Calculated properties

Calculations on the Y + Cs system (two neutral atoms in free space) (lowest electronic state found, positive if the Cs end is positive) with scalar-relativistic r²SCAN yield a dipole moment at a separation of 0.35 Å of -0.47 D, a dipole moment at a separation of 0.4 Å of -1.92 D, a dipole moment at a separation of 0.45 Å of -2.67 D, a dipole moment at a separation of 0.5 Å of -2.58 D, a dipole moment at a separation of 0.6 Å of -2.45 D and a dipole moment at a separation of 0.7 Å of 1.81 D.

Calculations on the Xe + Pt system (two neutral atoms in free space) (lowest electronic state found, positive if the Pt end is positive) with scalar-relativistic r²SCAN yield a dipole moment at a separation of 0.4 Å of -3.66 D, a dipole moment at a separation of 0.45 Å of -4.55 D, a dipole moment at a separation of 0.5 Å of -1.63 D, a dipole moment at a separation of 0.6 Å of -1.99 D, a dipole moment at a separation of 0.7 Å of -2.59 D and a dipole moment at a separation of 0.8 Å of 0.52 D.

Calculations on gaseous Ti(C13H14)(OMe)(Me) (C13H14 has SMILES CC(C)(c1ccc[cH-]1)c1ccc[cH-]1) (from the crystal with space group P21/c, 4 formula units per primitive cell, hypothetical packing copied from the Zr analogue) with rev-vdW-DF2 yield a total dipole moment μ_tot of 1.50 D, an average Ti–O bond length of 1.838 angstrom and an average Ti–C bond length of 2.393 angstrom.

Calculations on gaseous Al(N(CH3)2)2(MeCp) with PBE0-D3(BJ) yield a magnitude of the electric dipole moment, μ of 1.18 D, an E_HOMO of -5.58 eV, a theoretical energy gap between the HOMO and LUMO of 5.29 eV, a ZPE of 725.8 kJ/mol and a S°(298 K) of 529 J/(mol K).

With ωB97X-D3(BJ), we obtain for gaseous RuH2(CO)3 a μ_tot of 1.45 D.

With ωB97M-V without VV10//ωB97X-D3(BJ), we obtain for gaseous HfMe4 (name: tetramethylhafnium) a μ_tot of 0.01 D.

With scalar-relativistic r²SCAN, we obtain for the Si + Sn system (two neutral atoms in free space) (lowest electronic state found, positive if the Sn end is positive) a dipole moment at a separation of 0.25 Å of -2.17 D, a dipole moment at a separation of 0.3 Å of -0.63 D, a dipole moment at a separation of 0.35 Å of -1.33 D, a dipole moment at a separation of 0.4 Å of -1.28 D, a dipole moment at a separation of 0.5 Å of -1.52 D and a dipole moment at a separation of 0.6 Å of -0.12 D.

Calculations on the B + Pd system (two neutral atoms in free space) (lowest electronic state found, positive if the Pd end is positive) with scalar-relativistic r²SCAN yield a dipole moment at a separation of 0.9 Å of -0.44 D, a dipole moment at a separation of 1 Å of -0.27 D, a dipole moment at a separation of 1.1 Å of -0.08 D, a dipole moment at a separation of 1.2 Å of 0.11 D, a dipole moment at a separation of 1.3 Å of 0.32 D and a dipole moment at a separation of 1.4 Å of 0.55 D.